Relaxed structures from a DFT study of interstitial Cu at the Se core of the 30° Shockley partial in ZnSe (F-43m)

They can include metastable forms and reference structures, such as a clean host or a free molecule. Learned potentials proposed many of the starting structures, and made any amorphous part.

The defect in the dipole's cell (CuSe288Zn288, charge +1), relaxed in r2SCAN:
577
Lattice="21.4935 -19.6491 0.9503 20.2659 19.6491 -1.1305 0 0 16.0278" pbc="T T T"
Zn 27.235 10.252 -0.516
Se 27.231 12.682 -0.473
Se 15.679 6.099 -0.388
Se 22.661 6.132 -0.351
Zn 24.953 6.974 -0.411
Se 17.983 9.377 -0.38
Se 24.934 9.412 -0.427
Zn 13.328 10.173 -0.445
Zn 20.297 10.204 -0.376
Se 13.356 12.648 -0.439
Se 20.312 12.657 -0.352
Zn 15.686 13.454 -0.364
Zn 22.627 13.494 -0.38
Zn 22.723 3.687 -0.27
Zn 17.994 6.919 -0.35
Se 22.665 15.943 -0.311
Zn 18.074 16.753 -0.267
Se 25.251 -0.422 -0.069
Zn 20.621 0.407 -0.085
Zn 27.494 0.466 -0.092
Zn 13.751 0.392 0.009
Se 23.124 -3.682 0.096
Zn 18.463 -2.872 0.094
Zn 25.431 -2.88 0.121
Se 16.175 -3.702 0.167
Se 30.206 -3.629 0.23
Zn 30.188 -6.133 0.32
Se 11.555 -0.589 0.315
Se 13.929 -6.989 0.354
Zn 11.587 -3.005 0.417
Zn 9.283 -6.173 0.558
Se 9.274 -3.752 0.639
Zn 32.558 -2.919 0.573
Se 37.232 -3.729 0.661
Zn 4.718 -2.862 0.768
Se 39.688 -0.434 0.808
Se 4.793 -0.412 0.879
Se 32.77 -0.422 0.856
Zn 37.411 0.408 0.858
Zn 9.37 0.343 0.976
Zn 2.528 0.43 0.956
Se 37.578 2.855 1.06
Zn 5.104 3.681 1.188
Zn 33.081 3.792 1.204
Se 9.807 2.785 1.291
Se 33.064 6.207 1.275
Zn 30.744 0.668 1.403
Zn 7.51 6.897 1.373
Se 30.752 3.033 1.452
Se 12.161 6.04 1.517
Zn 28.41 7.028 1.462
Se 28.405 9.451 1.476
Zn 26.083 13.509 1.546
Zn 12.175 3.54 1.567
Se 26.129 6.16 1.589
Zn 14.477 6.88 1.605
Se 14.491 9.355 1.566
Se 21.464 9.394 1.626
Zn 16.811 10.177 1.621
Zn 23.77 10.228 1.584
Se 16.839 12.642 1.639
Se 23.774 12.671 1.613
Se 16.951 2.844 1.712
Se 23.898 2.859 1.743
Zn 19.249 3.669 1.739
Zn 26.16 3.726 1.662
Se 19.182 6.12 1.659
Zn 21.486 6.946 1.651
Zn 19.161 13.471 1.657
Se 19.211 15.928 1.728
Zn 21.536 16.774 1.707
Se 21.793 -0.419 1.935
Se 28.711 -0.409 1.937
Zn 17.186 0.4 1.935
Zn 24.07 0.416 1.916
Se 14.929 -0.441 2.006
Se 24.242 -16.768 2.102
Zn 19.635 -15.949 2.134
Se 19.638 -3.686 2.106
Se 26.642 -3.672 2.145
Zn 21.936 -2.87 2.087
Se 19.699 -13.499 2.209
Se 26.654 -13.503 2.21
Zn 22.02 -12.672 2.186
Se 22.041 -10.216 2.21
Zn 24.361 -9.405 2.221
Se 17.39 -6.954 2.242
Se 24.356 -6.942 2.189
Zn 19.695 -6.136 2.185
Zn 26.675 -6.146 2.232
Zn 15.002 -2.885 2.169
Zn 28.964 -2.896 2.19
Zn 15.124 -12.653 2.298
Se 29.016 -10.264 2.301
Se 15.108 -10.223 2.341
Zn 17.417 -9.397 2.256
Se 31.354 -6.96 2.342
Zn 31.336 -9.45 2.39
Zn 12.77 -6.203 2.38
Se 12.756 -3.791 2.388
Zn 10.457 -9.398 2.492
Se 10.446 -6.974 2.546
Zn 33.69 -6.189 2.51
Se 33.735 -3.707 2.578
Zn 8.137 -2.817 2.647
Se 5.836 -3.709 2.749
Zn 36.089 -2.911 2.668
Se 36.234 -0.443 2.848
Zn 40.853 0.414 2.822
Se 8.24 -0.447 2.915
Zn 6.021 0.373 2.875
Zn 33.992 0.457 2.882
Se 1.375 -0.416 2.952
Zn 36.474 3.708 3.076
Se 6.259 2.844 3.181
Se 34.148 2.883 3.186
Zn 8.656 3.506 3.334
Zn 31.909 7.021 3.298
Se 8.669 6.031 3.377
Zn 29.554 3.827 3.472
Se 29.589 6.234 3.452
Zn 10.984 6.875 3.499
Se 11.003 9.364 3.456
Zn 27.238 10.26 3.492
Se 27.238 12.69 3.533
Se 13.429 2.79 3.608
Se 15.685 6.1 3.617
Zn 24.955 6.977 3.597
Se 17.987 9.379 3.626
Se 24.937 9.416 3.58
Zn 13.327 10.172 3.56
Zn 20.3 10.207 3.631
Se 13.355 12.649 3.568
Zn 15.686 13.455 3.642
Zn 22.63 13.498 3.625
Se 27.334 2.891 3.671
Zn 15.726 3.636 3.689
Zn 22.724 3.689 3.738
Se 22.663 6.134 3.657
Zn 17.997 6.921 3.656
Se 20.315 12.66 3.655
Se 22.669 15.947 3.698
Zn 18.075 16.754 3.739
Se 20.439 2.855 3.757
Se 11.455 -0.533 3.907
Se 25.252 -0.421 3.938
Zn 20.626 0.41 3.928
Zn 27.495 0.467 3.915
Se 18.349 -0.421 3.953
Zn 13.661 0.319 3.986
Se 20.764 -16.781 4.128
Zn 23.095 -15.947 4.107
Se 23.125 -3.681 4.102
Zn 18.464 -2.87 4.105
Zn 25.432 -2.879 4.127
Se 23.167 -13.49 4.183
Zn 18.563 -12.67 4.221
Zn 25.497 -12.679 4.206
Se 25.526 -10.213 4.226
Zn 20.883 -9.402 4.214
Se 20.866 -6.949 4.19
Se 27.864 -6.94 4.247
Zn 23.177 -6.139 4.185
Se 16.177 -3.697 4.179
Se 30.206 -3.629 4.236
Se 16.246 -13.501 4.288
Se 18.569 -10.223 4.252
Zn 27.856 -9.419 4.285
Zn 16.225 -6.138 4.251
Zn 30.188 -6.132 4.325
Zn 13.95 -9.418 4.36
Se 13.934 -6.992 4.376
Zn 11.575 -2.862 4.38
Se 11.627 -10.204 4.479
Zn 9.285 -6.131 4.566
Se 9.272 -3.716 4.634
Zn 32.558 -2.919 4.58
Se 37.233 -3.728 4.668
Zn 4.723 -2.853 4.768
Se 39.69 -0.434 4.815
Se 4.811 -0.401 4.884
Se 32.77 -0.423 4.863
Zn 37.412 0.408 4.864
Zn 2.541 0.429 4.962
Se 37.579 2.855 5.067
Zn 5.098 3.692 5.164
Zn 33.081 3.792 5.211
Se 33.065 6.206 5.282
Zn 7.504 6.922 5.338
Zn 30.745 0.669 5.41
Se 9.894 2.77 5.397
Se 30.753 3.033 5.46
Se 12.183 6.089 5.524
Zn 28.411 7.033 5.469
Se 28.408 9.457 5.483
Zn 26.091 13.52 5.546
Zn 12.202 3.612 5.556
Se 26.131 6.163 5.596
Zn 14.501 6.903 5.607
Se 14.5 9.373 5.573
Se 21.468 9.399 5.633
Zn 16.82 10.187 5.626
Zn 23.775 10.235 5.59
Se 16.843 12.65 5.646
Se 23.781 12.68 5.62
Se 16.95 2.849 5.718
Se 23.9 2.861 5.75
Zn 19.249 3.67 5.745
Zn 26.161 3.728 5.669
Se 19.184 6.123 5.667
Zn 21.488 6.949 5.658
Zn 19.165 13.476 5.663
Se 19.214 15.932 5.735
Zn 21.538 16.778 5.712
Zn 10.282 0.293 5.784
Se 21.799 -0.419 5.945
Se 28.711 -0.408 5.944
Zn 17.161 0.403 5.933
Zn 24.074 0.418 5.925
Se 14.895 -0.434 5.997
Se 24.241 -16.765 6.105
Zn 19.635 -15.949 6.139
Se 19.643 -3.687 6.114
Zn 21.94 -2.87 6.094
Se 19.7 -13.499 6.216
Se 26.651 -13.493 6.208
Zn 22.021 -12.672 6.19
Se 22.042 -10.216 6.216
Zn 24.361 -9.404 6.224
Se 17.396 -6.956 6.249
Se 24.357 -6.941 6.196
Zn 19.699 -6.136 6.193
Zn 26.676 -6.145 6.236
Se 26.643 -3.671 6.151
Zn 14.998 -2.874 6.176
Zn 28.965 -2.896 6.197
Zn 15.125 -12.656 6.306
Se 29.015 -10.247 6.296
Zn 17.42 -9.399 6.263
Se 31.356 -6.956 6.348
Se 15.112 -10.227 6.35
Zn 31.339 -9.446 6.393
Zn 12.759 -6.163 6.376
Se 12.73 -3.74 6.352
Zn 10.459 -9.39 6.497
Se 10.447 -6.963 6.547
Zn 33.692 -6.186 6.516
Se 33.737 -3.705 6.585
Zn 8.164 -2.854 6.665
Zn 36.09 -2.91 6.675
Se 5.847 -3.691 6.756
Zn 40.855 0.416 6.827
Se 8.209 -0.422 6.911
Se 36.235 -0.442 6.855
Zn 5.971 0.465 6.873
Zn 33.993 0.457 6.888
Se 1.378 -0.412 6.956
Zn 36.476 3.708 7.084
Se 6.264 2.901 7.175
Se 34.149 2.883 7.193
Zn 8.654 3.655 7.302
Zn 31.91 7.023 7.303
Se 8.658 6.125 7.365
Zn 29.554 3.828 7.479
Se 29.589 6.236 7.458
Zn 10.997 6.897 7.508
Se 11.008 9.381 7.465
Zn 27.24 10.265 7.497
Se 27.24 12.697 7.539
Se 13.445 2.834 7.613
Se 15.691 6.113 7.626
Zn 24.956 6.98 7.603
Se 17.99 9.386 7.634
Se 24.94 9.42 7.587
Zn 13.333 10.181 7.569
Zn 20.304 10.211 7.638
Se 13.359 12.655 7.576
Zn 15.689 13.458 7.65
Zn 22.633 13.502 7.631
Se 27.335 2.891 7.678
Zn 15.753 3.655 7.702
Zn 22.725 3.69 7.744
Se 22.664 6.136 7.664
Zn 18.004 6.929 7.664
Se 20.319 12.665 7.662
Se 22.674 15.953 7.704
Zn 18.077 16.755 7.746
Se 20.439 2.856 7.764
Se 18.343 -0.422 7.947
Se 25.253 -0.421 7.947
Zn 20.622 0.41 7.931
Zn 27.496 0.467 7.923
Se 11.466 -0.46 7.973
Zn 13.711 0.403 7.973
Se 20.763 -16.78 8.133
Zn 23.094 -15.944 8.109
Se 23.127 -3.682 8.111
Zn 18.465 -2.869 8.107
Zn 25.433 -2.879 8.135
Se 23.168 -13.488 8.189
Zn 18.565 -12.67 8.228
Zn 25.498 -12.675 8.208
Se 25.527 -10.21 8.231
Zn 20.885 -9.403 8.222
Se 20.869 -6.95 8.199
Zn 23.179 -6.14 8.193
Se 16.177 -3.7 8.178
Se 30.207 -3.627 8.243
Se 16.248 -13.502 8.297
Se 18.572 -10.223 8.26
Zn 27.855 -9.415 8.287
Se 27.865 -6.936 8.252
Zn 16.228 -6.141 8.253
Zn 30.189 -6.13 8.331
Zn 11.558 -2.865 8.333
Zn 13.949 -9.411 8.36
Se 13.931 -6.981 8.364
Se 11.627 -10.201 8.483
Zn 9.292 -6.144 8.569
Zn 32.558 -2.918 8.587
Se 9.278 -3.715 8.654
Se 37.234 -3.725 8.675
Zn 4.725 -2.844 8.77
Se 39.692 -0.432 8.821
Se 4.818 -0.388 8.885
Se 32.77 -0.422 8.87
Zn 37.413 0.408 8.872
Zn 2.537 0.432 8.967
Zn 9.401 0.376 8.985
Se 37.58 2.855 9.075
Zn 5.087 3.703 9.17
Zn 33.082 3.792 9.217
Se 9.795 2.818 9.333
Se 33.066 6.207 9.288
Zn 30.745 0.67 9.417
Zn 7.49 6.949 9.353
Se 30.754 3.034 9.466
Se 12.162 6.055 9.532
Zn 28.411 7.033 9.475
Se 28.408 9.457 9.488
Zn 12.17 3.561 9.558
Se 26.131 6.163 9.603
Zn 14.483 6.888 9.614
Se 14.494 9.361 9.58
Se 21.469 9.399 9.64
Zn 16.815 10.182 9.633
Zn 23.775 10.235 9.597
Se 23.78 12.68 9.627
Zn 26.09 13.518 9.554
Se 16.955 2.848 9.729
Zn 26.16 3.728 9.676
Se 19.185 6.123 9.675
Zn 21.489 6.95 9.665
Se 16.842 12.646 9.653
Zn 19.164 13.474 9.67
Se 19.214 15.932 9.742
Zn 21.538 16.778 9.72
Se 23.899 2.86 9.757
Zn 19.254 3.671 9.755
Zn 17.17 0.401 9.93
Zn 24.07 0.417 9.932
Se 14.899 -0.437 9.978
Se 21.793 -0.42 9.95
Se 28.713 -0.408 9.951
Se 24.236 -16.763 10.109
Zn 19.637 -15.949 10.146
Se 19.639 -3.686 10.119
Zn 21.938 -2.871 10.101
Se 19.701 -13.499 10.223
Se 26.646 -13.485 10.216
Zn 22.023 -12.672 10.197
Se 22.044 -10.216 10.224
Zn 24.364 -9.405 10.233
Se 24.359 -6.942 10.204
Zn 19.699 -6.136 10.199
Zn 26.677 -6.146 10.244
Se 26.644 -3.671 10.159
Zn 14.999 -2.883 10.171
Zn 28.966 -2.895 10.204
Zn 15.125 -12.652 10.311
Se 29.011 -10.226 10.306
Zn 17.42 -9.398 10.269
Se 17.393 -6.955 10.255
Se 12.724 -3.738 10.324
Se 15.11 -10.22 10.353
Zn 31.34 -9.438 10.403
Se 31.356 -6.95 10.356
Zn 12.763 -6.165 10.366
Zn 10.46 -9.394 10.502
Zn 33.693 -6.184 10.524
Se 10.45 -6.966 10.553
Se 33.737 -3.703 10.593
Zn 8.158 -2.872 10.687
Zn 36.09 -2.909 10.682
Se 5.842 -3.689 10.762
Zn 40.856 0.416 10.834
Se 8.185 -0.423 10.917
Se 36.235 -0.441 10.861
Zn 5.932 0.447 10.914
Zn 33.992 0.458 10.895
Se 1.381 -0.412 10.963
Zn 36.476 3.709 11.09
Se 6.231 2.89 11.184
Se 34.15 2.884 11.199
Zn 8.599 3.663 11.294
Zn 31.911 7.021 11.309
Se 8.646 6.129 11.369
Zn 29.554 3.827 11.485
Se 29.589 6.235 11.464
Zn 10.991 6.89 11.514
Se 11.005 9.375 11.471
Zn 27.238 10.259 11.505
Se 27.235 12.692 11.545
Se 13.428 2.808 11.614
Se 15.682 6.103 11.632
Zn 24.955 6.977 11.61
Se 17.986 9.38 11.64
Se 24.937 9.417 11.594
Zn 13.33 10.177 11.575
Zn 20.3 10.207 11.645
Se 13.357 12.652 11.582
Zn 22.63 13.498 11.64
Se 27.334 2.891 11.684
Zn 15.74 3.646 11.706
Se 22.663 6.134 11.671
Zn 17.997 6.922 11.67
Se 20.315 12.661 11.669
Zn 15.688 13.456 11.656
Se 22.669 15.948 11.712
Se 11.506 -0.556 11.834
Se 20.438 2.853 11.773
Zn 22.724 3.688 11.752
Zn 18.075 16.755 11.753
Zn 20.615 0.407 11.938
Zn 27.495 0.466 11.929
Se 18.332 -0.422 11.955
Se 25.252 -0.423 11.952
Zn 13.736 0.382 11.971
Se 20.764 -16.78 12.141
Zn 23.093 -15.944 12.12
Se 23.126 -3.683 12.117
Zn 18.46 -2.87 12.113
Zn 25.433 -2.881 12.143
Se 23.168 -13.488 12.198
Zn 18.566 -12.67 12.235
Zn 25.496 -12.675 12.222
Se 25.527 -10.21 12.242
Zn 20.886 -9.403 12.229
Se 20.868 -6.95 12.205
Zn 23.179 -6.141 12.2
Se 16.167 -3.696 12.182
Se 16.248 -13.5 12.302
Se 18.571 -10.223 12.266
Zn 27.853 -9.411 12.303
Se 27.864 -6.933 12.263
Zn 16.224 -6.14 12.259
Zn 30.189 -6.129 12.341
Se 30.207 -3.626 12.252
Zn 13.948 -9.407 12.364
Se 13.925 -6.975 12.365
Zn 11.586 -2.947 12.365
Se 11.628 -10.203 12.488
Zn 9.287 -6.162 12.577
Zn 32.559 -2.918 12.594
Se 9.282 -3.731 12.661
Se 37.233 -3.727 12.682
Zn 4.72 -2.856 12.788
Se 39.689 -0.433 12.826
Se 4.803 -0.401 12.914
Se 32.771 -0.421 12.877
Zn 9.422 0.418 12.906
Zn 37.412 0.409 12.878
Zn 2.527 0.431 12.984
Se 37.58 2.856 13.082
Zn 5.081 3.696 13.197
Zn 33.082 3.792 13.225
Se 9.79 2.834 13.305
Se 33.065 6.207 13.295
Zn 30.745 0.669 13.424
Zn 7.49 6.939 13.373
Se 30.753 3.033 13.473
Se 12.16 6.051 13.537
Zn 28.41 7.029 13.481
Se 28.406 9.453 13.495
Zn 12.172 3.56 13.563
Se 26.13 6.16 13.609
Zn 14.481 6.883 13.623
Se 14.491 9.357 13.587
Se 21.465 9.396 13.647
Zn 16.812 10.178 13.641
Zn 23.772 10.232 13.605
Se 23.779 12.677 13.634
Zn 26.09 13.515 13.566
Se 16.946 2.842 13.734
Zn 26.16 3.726 13.682
Se 19.18 6.119 13.681
Zn 21.485 6.946 13.672
Se 16.839 12.643 13.66
Zn 19.16 13.471 13.677
Se 19.209 15.928 13.748
Zn 21.532 16.774 13.728
Se 23.899 2.858 13.764
Zn 19.248 3.667 13.761
Zn 17.169 0.398 13.949
Zn 24.07 0.415 13.937
Se 14.888 -0.438 14.009
Se 21.793 -0.421 13.954
Se 28.711 -0.408 13.958
Se 24.231 -16.765 14.122
Se 19.636 -3.687 14.123
Zn 21.936 -2.872 14.106
Cu 11.489 -0.597 14.087
Zn 19.637 -15.949 14.155
Se 19.701 -13.498 14.231
Se 26.645 -13.491 14.228
Zn 22.023 -12.673 14.208
Se 22.043 -10.217 14.232
Zn 24.363 -9.407 14.244
Se 24.358 -6.943 14.212
Zn 19.696 -6.137 14.205
Se 26.643 -3.673 14.168
Zn 15.005 -2.89 14.191
Zn 28.965 -2.896 14.212
Zn 15.124 -12.652 14.316
Se 29.011 -10.235 14.317
Zn 17.418 -9.398 14.275
Se 17.391 -6.955 14.259
Zn 26.676 -6.148 14.257
Se 15.107 -10.221 14.356
Zn 31.339 -9.444 14.412
Se 31.356 -6.955 14.364
Zn 12.766 -6.19 14.386
Se 12.733 -3.76 14.374
Zn 10.46 -9.402 14.509
Zn 33.692 -6.186 14.532
Se 10.448 -6.976 14.559
Se 33.737 -3.705 14.6
Zn 8.17 -2.864 14.7
Zn 36.09 -2.91 14.689
Se 5.851 -3.693 14.771
Zn 40.847 0.416 14.842
Se 8.235 -0.418 14.876
Se 36.235 -0.442 14.868
Zn 5.966 0.421 14.931
Zn 33.993 0.458 14.903
Se 1.368 -0.416 14.972
Zn 36.475 3.71 15.097
Se 6.242 2.871 15.195
Se 34.149 2.884 15.207
Zn 8.614 3.628 15.322
Zn 31.909 7.02 15.318
Se 8.652 6.103 15.379
Zn 29.554 3.826 15.493
Se 29.588 6.233 15.472
Zn 10.991 6.879 15.526
Se 11.005 9.366 15.478
Se 13.42 2.803 15.622
Se 27.334 2.89 15.691
Zn 15.735 3.64 15.715
Se 20.437 2.853 15.778
Se 18.342 -0.423 15.964
Zn 23.094 -15.946 16.135
Se 20.763 -16.781 16.151
Se 23.169 -13.489 16.207
Zn 18.563 -12.67 16.242
Zn 25.5 -12.681 16.237
Zn 20.883 -9.402 16.236
Se 20.865 -6.949 16.211
Zn 23.176 -6.14 16.207
Se 16.246 -13.499 16.308
Se 18.568 -10.222 16.273
Se 25.527 -10.216 16.252
Zn 27.857 -9.425 16.319
Se 27.865 -6.943 16.273
Zn 16.224 -6.145 16.268
Zn 13.948 -9.418 16.373
Se 11.626 -10.205 16.498
